DFT results

Q: What does r2SCAN give for an O atom (bonded to 1 In, 1 Ga and 1 Zn at 1.86 to 2.21 Å) in amorphous InGaZnO4 (defect-free, quenched sample 4) (remark: such values missed their lab check; a learned potential made the glass)?
A: The ¹⁷O quadrupole coupling C_Q (eQV_zz/h) is -3.00 MHz and the EFG tensor asymmetry is 0.57.